compound; symmetry; case; functional; remark; result; measured
NbPt3S8; P-3m1, #164; -; r²SCAN+rVV10; -; min. optical phonon freq. at Γ (imag. as negative) -117.1 1/cm; -
B4PAsSb2; R3m; -; GGA-PBEsol; -; min. optical phonon freq. at Γ (imag. as negative) 78.77 1/cm; -
Rb2CaMgSb2; P-4m2, #115; -; SOGGA; -; min. optical phonon freq. at Γ (imag. as negative) 58.47 1/cm; -
3R-molybdenum diselenide; -; uniaxially strained by -3% along [11-20]; r²SCAN+D3(BJ); -; min. optical phonon freq. at Γ (imag. as negative) 171.0 1/cm; -
Ba4BiTe2I; I4/mmm; -; PET-OMAD-S (machine-learned potential); -; min. optical phonon freq. at Γ (imag. as negative) 33.80 1/cm; -
TiNb2V2N5; P3m1, #156; -; PET-OMAD-S (machine-learned potential); -; min. optical phonon freq. at Γ (imag. as negative) 109.1 1/cm; -
PbZn2CdSe2Te2; Cm, #8; -; PET-OMat-S (machine-learned potential); doubtful: this method may have relaxed the cell to another structure than the given one; min. optical phonon freq. at Γ (imag. as negative) 21.31 1/cm; -
TiNb5; Cmmm, #65; under 2.5 GPa pressure; SevenNet-l3i5 (machine-learned potential); -; min. optical phonon freq. at Γ (imag. as negative) 87.92 1/cm; -
stannite Cu2HgGeS4; I-42m; +2.25% shear strain between [001] and [110]; r²SCAN; -; min. optical phonon freq. at Γ (imag. as negative) 44.43 1/cm; -
In2ZrBr6; P-3m1, #164; -; vdW-DF3-opt2; -; min. optical phonon freq. at Γ (imag. as negative) -32.33 1/cm; -
NiCuGa; Amm2, #38; -; r²SCAN; -; min. optical phonon freq. at Γ (imag. as negative) 64.88 1/cm; -
K2MgH3F; Immm, #71; +2% (001) biaxial strain; r²SCAN; -; "min. optical phonon freq. at Γ (imag. as negative) 108.7 1/cm; direction-averaged optical dielectric constant 2.602; n_∞ (orientational average) 1.613"; -
Ga2SiTe; I-42d, #122; uniaxially strained by -1% along [001]; GGA-PBEsol; -; min. optical phonon freq. at Γ (imag. as negative) 56.67 1/cm; -
AuCu I; -; uniaxially strained by +1% along [100]; HSE; -; min. optical phonon freq. at Γ (imag. as negative) 128.3 1/cm; -
B2NP; P-4m2; at 4 GPa; r²SCAN; -; "min. optical phonon freq. at Γ (imag. as negative) 271.9 1/cm; orientation-averaged phonon thermal conductivity at 300 K 97.41 W m⁻¹ K⁻¹; lattice thermal conductivity perpendicular to the c axis at 300 K 106.2 W m⁻¹ K⁻¹; c-axis κ_lat at 300 K 79.79 W m⁻¹ K⁻¹; orientation-averaged phonon thermal conductivity at 300 K for isotopically pure material 103.4 W m⁻¹ K⁻¹"; -
lanthanum oxyselenide (La2O2Se); I4/mmm, #139; +0.5% (001) biaxial strain; GGA-PBEsol; -; "min. optical phonon freq. at Γ (imag. as negative) 72.93 1/cm; orientation-averaged phonon thermal conductivity at 300 K 8.263 W m⁻¹ K⁻¹; lattice thermal conductivity perpendicular to the c axis at 300 K 10.27 W m⁻¹ K⁻¹; c-axis κ_lat at 300 K 4.250 W m⁻¹ K⁻¹; orientation-averaged phonon thermal conductivity at 300 K for isotopically pure material 8.418 W m⁻¹ K⁻¹"; -
orthorhombic chromium monoboride; -; +2.25% [001]/[010] shear strain; GGA-PBEsol; -; min. optical phonon freq. at Γ (imag. as negative) 284.6 1/cm; -
Ca2AlF8; C2/m, #12; +1.5% [100]/[010] shear strain; r²SCAN; -; min. optical phonon freq. at Γ (imag. as negative) 100.6 1/cm; -
Te2P2S; R-3m, #166; -; DFT-LDA; -; min. optical phonon freq. at Γ (imag. as negative) 62.80 1/cm; -
chromium disilicide (CrSi2); Fddd, #70; +3% (001) biaxial strain; GGA-PBEsol; -; min. optical phonon freq. at Γ (imag. as negative) 167.1 1/cm; -
ZrWCoSi2; I-4m2, #119; -1.5% (110) biaxial strain; SevenNet-l3i5 (machine-learned potential); -; min. optical phonon freq. at Γ (imag. as negative) 92.74 1/cm; -
alpha-PbO2-type tin dioxide; -; +5.4% [010]/[100] shear strain; r²SCAN; -; "min. optical phonon freq. at Γ (imag. as negative) 141.3 1/cm; direction-averaged optical dielectric constant 4.227; n_∞ (orientational average) 2.056"; unstrained SnO2 (rutile, P42/mnm): electronic permittivity = 3.92 (low temperature), refractive index = 2.006
Zn2PbO4; Fd-3m; -; AM05; -; min. optical phonon freq. at Γ (imag. as negative) 92.32 1/cm; -
alpha-KrF2; I4/mmm; at 4 GPa; HSE06+D3; -; min. optical phonon freq. at Γ (imag. as negative) 180.0 1/cm; -
MnOsAl; P4/nmm, #129; uniaxially strained by +2% along [100]; GGA-PBEsol; -; min. optical phonon freq. at Γ (imag. as negative) 126.0 1/cm; -
La2Pt4ZnAg3; C222, #21; +1% (100) biaxial strain; SevenNet-l3i5 (machine-learned potential); -; min. optical phonon freq. at Γ (imag. as negative) 28.32 1/cm; -
PtPdCu2; Fm-3m; -; EAM (force field); -; min. optical phonon freq. at Γ (imag. as negative) 136.9 1/cm; -
MgTl2SiSe4; I-42m, #121; -; GGA-PBEsol; -; min. optical phonon freq. at Γ (imag. as negative) 23.46 1/cm; -
AuIrO2; P63/mmc, #194; constrained to the AuAlO2 lattice; GGA-PBEsol; -; min. optical phonon freq. at Γ (imag. as negative) 10.44 1/cm; -
ZnSn2C3N6; C2/m, #12; under 16 GPa pressure; GGA-PBEsol; -; min. optical phonon freq. at Γ (imag. as negative) -160.6 1/cm; -
ZrTa2Mo; P4/mmm; -; EAM (force field); doubtful: it relaxed to a cell whose proportions differ from the given one's by over 8%; min. optical phonon freq. at Γ (imag. as negative) 102.6 1/cm; -
calcium disulfide (CaS2); Cmcm, #63; -; SevenNet-l3i5 (machine-learned potential); -; min. optical phonon freq. at Γ (imag. as negative) 38.15 1/cm; -